Task: estimate the PBE0@PBE result for MgZnSn2O6 (R3) ((0001) in-plane biaxial strain of +1.5%, no out-of-plane cell relaxation).
Answer: calculated E_gap 4.30 eV

Q: What does LDA give for Mo4SSe7 (P3m1) (ε_biax = -1.2% in the (0001) plane)?
A: The calculated E_gap is 0.57 eV.

Task: estimate the PBE0@PBE result for SnBr2 (Pnma) (on the lattice of SnCl2).
Answer: calculated E_gap 3.85 eV

Task: estimate the PBE0@PBE result for Pb4SSe3 (Pmm2).
Answer: calculated E_gap 1.84 eV